Computed values

Q: What does HSE06 on r²SCAN+rVV10 geometries give for GaN:Ca,Si (12.5 and 12.5 cat%, respectively), layered hexagonal structure with the layers fixed flat (fully relaxed Ga36Ca6Si6N48 supercell, one special quasi-random structure) (remark: not checked against measurements)?
A: The highest filled level relative to the wurtzite phase's (aligned at the anions) is 0.07 eV and the lowest empty level relative to the wurtzite phase's (aligned at the anions) is -0.09 eV.

Q: What does rev-vdW-DF2 give for RhF5 adsorbed on Si-terminated MnP-type RhSi(011) (axes b < a < c)?
A: The shortest bond from adsorbate Rh to surface Rh is 2.70 Å, the shortest bond from adsorbate Rh to surface Si is 2.81 Å, the shortest bond from adsorbate F to surface Si is 1.69 Å, the shortest bond from adsorbate F to surface Rh is 2.33 Å and the longest Rh-F bond length within the adsorbate is 2.20 Å.

Q: What does r²SCAN ΔSCF give for a Sb atom occupying an Y lattice site (Sb(Y)) in C-type Y2O3 (charge 0, on the Y site with 6 O at 2.28 Å, atom: Sb with 6 O at 2.14 to 2.52 Å, part of the defect) (remark: such values missed their lab check, which had only other elements)?
A: The core-level Sb 3d binding-energy shift (relative to Sb on Y's site at charge +2) is -1.51 eV, the initial-state part of the Sb 3d shift (relative to Sb on Y's site at charge +2) is -1.49 eV and the final-state (screening) part of the Sb 3d shift (relative to Sb on Y's site at charge +2) is -0.02 eV.

Q: What does HSE06-D3//r²SCAN+rVV10 give for SF6 adsorbed on the clean AlN(10-10) surface (coverage 1.08 per nm², reacted: split into SF3 (on N) and 3 × F (on Al), 3 S-F bonds opened) (remark: not checked against measurements; other products may be lower)?
A: The reactive adsorption energy from the gas (negative if exothermic) is -5.40 eV.

Task: estimate the scalar-relativistic CCSD(T) result for an isolated V⁰–Os⁰ atom pair (lowest electronic state obtained, classical binary collision, repulsive part of the potential only, energy in the centre-of-mass frame) (remark: not checked against measurements).
Answer: momentum-transfer cross section (at 100 eV) 3.86 Å², momentum-transfer cross section (at 300 eV) 2.59 Å², momentum-transfer cross section (at 1000 eV) 1.52 Å² and momentum-transfer cross section (at 3000 eV) 0.829 Å²

Q: What does transition-state theory on r²SCAN+rVV10 give for the etch step (*Si)2(*SiCl)SiCl + HCl(g) → (*Si)(*SiCl)SiCl2 + *SiH (HCl breaking the Si-Si back bond; biaxially strained by +2%) on Si(100)-(2×1), with one Cl on each dimer atom (1.23 nm² cell) (remark: this method missed its lab check on barriers)?
A: The log10 of the rate of crossing the barrier in s⁻¹ (from the gas at 1 Torr, per free site, 25 °C) is -19.3, the log10 of the rate of crossing the barrier in s⁻¹ (from the gas at 1 Torr, per free site, 250 °C) is -9.9, the log10 of the rate of crossing the barrier in s⁻¹ (from the gas at 1 Torr, per free site, 600 °C) is -4.7, the log10 of the rate constant of crossing the barrier in s⁻¹ (from the adsorbed state, 25 °C) is -13.6 and the log10 of the rate constant of crossing the barrier in s⁻¹ (from the adsorbed state, 250 °C) is -3.4.

Q: What does a collision-limit estimate on PBE0-D3(BJ) with Lindemann falloff give for the gas-phase reaction Al(CH3)BrCl → Al(CH3)Br + Cl (remark: not checked against measurements)?
A: The log10 of an upper bound on the rate constant in s⁻¹ (300 °C, in 100 Pa of N2) is -27.1.

Q: What does r²SCAN give for Mo substituting for Si at the tetragonal MoSi2(110)/Ti-terminated TiN(111) coincidence interface (ground-state site, one antisite per 0.71 nm² of interface, 4:9 surface-cell match, rotation angle 0.1°, TiN under 0.9% and 0.6% in-plane strain) (remark: an idealized interface, with no sites tried inside the TiN)?
A: The Voronoi volume of the Mo antisite atom is 14.6 Å³.

Task: estimate the PBE0-D3(BJ) result for the gas-phase reaction MgPh2 → MgPh + Ph.
Answer: Mg-C distance to the leaving ligand in the reactant 2.079 Å, total Wiberg-Mayer bond order to the leaving ligand 0.45, relaxed force constant of the bond that breaks 170 N/m, Bader charge on the leaving ligand in the reactant -0.79 e and electronic dissociation energy to unrelaxed fragments 311 kJ/mol

Task: estimate the LDA on r²SCAN+rVV10 geometries result for a (001)-oriented ferroelectric KNbO3 film (P4mm) sandwiched between short-circuited ruthenium-terminated RuAl(001) electrodes (NbO2-terminated film of 17 cation planes, RuAl electrodes (CsCl structure) coherently strained to the film, sharp interfaces, monodomain) (remark: not checked against measurements; the electrode is strained by up to 5.8%; sensitive to the k-mesh; carriers spilled into the film in r2SCAN+rVV10, so barriers and fields reflect a pinned band edge, not the interface).
Answer: out-of-plane electric field in the film (negative if it opposes the polarization) -2.2 MV/cm

Q: What does rev-vdW-DF2 give for a pseudomorphic Ir overlayer on Rh(110) (remark: the same calculation in r2SCAN+rVV10 missed its lab check on wetting)?
A: The energy per atom to add monolayer 1 from the unstrained bulk metal (negative if it wets) is 0.29 eV, the energy per atom to add monolayer 2 from the unstrained bulk metal is -0.09 eV, the energy per atom to add monolayer 3 from the unstrained bulk metal is 0.08 eV, the change in surface energy from the first monolayer, against the bulk metal is 0.45 J/m², the binding energy per atom of the first monolayer against free atoms (positive if bound) is 7.42 eV and the energy per atom to bury the first monolayer under the substrate's top layer is -0.36 eV.

Q: What does rev-vdW-DF2 give for the band of the Si-O stretch of OH bonded to Hf and Si (mixed with the motion of the slab's own bonds; one mode per cell) at the reacting site before the step Hf-O-H* + ZrCl4 → Hf-O-ZrCl3* + HCl (earlier: HfCl4 binds at O-H and loses Cl as HCl, then H2O replaces the grafted group's Cl with OH, releasing HCl (three times)) on Q³ α-cristobalite SiO2(101) surface (4.9 SiOH nm⁻²) (A_cell = 1.6 nm²) (remark: such values missed their lab check in r2SCAN+rVV10)?
A: The harmonic wavenumber is 835 cm-1.

Task: estimate the HISS result for a Mg atom occupying a Si lattice site (Mg(Si)) in beta-Si3N4 (μ_tot(q = -1) = 1 μB, μ_tot(q = -2) = 0 μB) (remark: from an extrapolated curve; such barriers missed their lab check, and real ones can be far lower).
Answer: classical capture barrier from the configuration-coordinate curves (hole capture at charge -2) 0.28 eV

Task: estimate the binary-encounter-Bethe (BEB) theory on Hartree-Fock orbitals with an ωB97M-V threshold result for gaseous NbF (name: niobium monofluoride) (remark: not checked against measurements; Hartree-Fock's electronic state may differ from DFT's).
Answer: electron-impact ionization rate coefficient (Maxwellian electrons, kT = 2 eV) 8.3e-16 m³/s, electron-impact ionization rate coefficient (Maxwellian electrons, kT = 3 eV) 4.1e-15 m³/s, electron-impact ionization rate coefficient (Maxwellian electrons, kT = 5 eV) 1.7e-14 m³/s and electron-impact ionization rate coefficient (Maxwellian electrons, kT = 10 eV) 6.1e-14 m³/s

Task: estimate the r²SCAN result for zinc- and tantalum-codoped wurtzite AlN, with 8.33% and 4.17% of cation sites occupied, respectively (zero external stress, single Al42Zn4Ta2N48 SQS cell, concerted ferroelectric switching via layered hexagonal geometry) (remark: not checked against measurements).
Answer: switching barrier 220.8 meV per formula unit, energy of the reversed state relative to the start, with the dopants left in place 1.9 meV per formula unit and spontaneous polarization (half the charge switched along c) 132.0 μC/cm²

Q: What does harmonic transition-state theory on rev-vdW-DF2 give for CH3NH2* → CH2NH2* + H* on Al/Sc-terminated Al3Sc(111) (remark: this method missed its lab check on barriers)?
A: The log10 of the forward rate constant in s⁻¹ (200 °C) is -0.4, the log10 of the forward rate constant in s⁻¹ (300 °C) is 1.9, the log10 of the forward rate constant in s⁻¹ (400 °C) is 3.5, the log10 of the backward rate constant in s⁻¹ (300 °C, per site at unit coverages) is 2.7 and the log10 of the reaction probability per collision from the gas (300 °C) is -4.7.

Q: What does GGA-PBEsol give for gallium-doped wurtzite Al0.83Sc0.17N (16.7% of cation sites) (fully relaxed Al32Sc8Ga8N48 supercell, one special quasi-random structure) (remark: the same calculation in HSE06 missed its lab check)?
A: The theoretical band gap (counting any defect levels) is 3.5 eV.

Task: estimate the ωB97M-V//ωB97X-D3(BJ) result for the gas-phase dissociative ionization e⁻ + HfCl2(NEt2) → HfCl2 + NEt2⁺ (rearranged) + 2 e⁻ (remark: not checked against measurements).
Answer: thermochemical threshold energy at 0 K 9.01 eV

Task: estimate the PBEsol ΔSCF on r²SCAN+rVV10 geometries result for a Cl atom (in ClH2Si; bonded to Si) of reacted SiH2Cl2 (split into ClH2Si (on O) and Cl (on Ga)) on amorphous InGaZnO4 with 6.9 OH groups/nm² (adsorbed at an areal density of 0.86/nm²) (remark: not checked against measurements; one small patch, and a learned potential made the glass; the surface is metastable, as it has a lower form; other products may be lower).
Answer: core-level Cl 2p3/2 binding-energy shift (relative to Cl bonded to Si in gaseous SiH2Cl2) -1.93 eV

Task: estimate the r²SCAN on HSE06 geometries result for interstitial B in monoclinic HfO2 in P21/c (charge 0, spin 1/2, about C1 symmetry, nucleus: Hf with 7 O at 2.04 to 2.23 Å, 2.97 Å from the atom with the most spin) (remark: hardly checked against measurements for such a metal; this charge is never the stable one; the orbital term is left out, and may be large; the isotropic part lacks core polarization).
Answer: isotropic ¹⁷⁷Hf hyperfine coupling a 24.6 MHz and axial ¹⁷⁷Hf hyperfine coupling b (A∥ = a + 2b) 1.19 MHz

Task: estimate the RPBE//rev-vdW-DF2 result for the reaction CF3C(O)2CHC(O)CF2O* → CF3C(O)2CHC(O)CFO* + F* on Cu(111) (remark: not checked against measurements).
Answer: reaction energy (each species adsorbed separately) -0.72 eV

Task: estimate the r²SCAN+rVV10 result for bis(ethylcyclopentadienyl)ruthenium adsorbed on a full inhibitor layer of hexanethiol (bound by HexSH → C6H13S* + ½ H2; 5.6 per nm²) on bare TiN(100) (1.78 nm² cell) (remark: not checked against measurements; its electronic state is in doubt).
Answer: molecular adsorption energy (negative if bound) -0.47 eV

Q: What does HSE give for wurtzite-type AlN with indium on 16.7% of the cation sites, filling adjoining basal planes sequentially (supercell of Al40In8N48, σij = 0 for all components) (remark: the same calculation in r2SCAN+rVV10 missed its lab check)?
A: The electromechanical coupling kt² is 5.3 %.

Task: estimate the ωB97M-V/SMD//B3LYP-D4 result for the aqueous oxidation of the Ge-Ge bond of GeH2(GeH3)-GeH3 (a cluster model of germanium) by H2O2 with HF (1 mol dm⁻³ preassociated etchant, 3 further water molecules treated explicitly, oxidation in one elementary step) (remark: this method missed its lab check; the change with temperature is unreliable; B3LYP-D4 and ωB97M-V disagree, so the saddle may be misplaced; probably too high, as this functional overestimates saddles with a long O-O bond; ωB97M-V's barriers for Ge and SiGe are far above those from measured etch rates).
Answer: Gibbs energy barrier at 80 °C (largest rise from the reactants or any minimum reached first) 180.5 kJ/mol and log10 of the Eyring rate per bond in s⁻¹ (80 °C, 1 mol/L of preassociated etchant) -13.8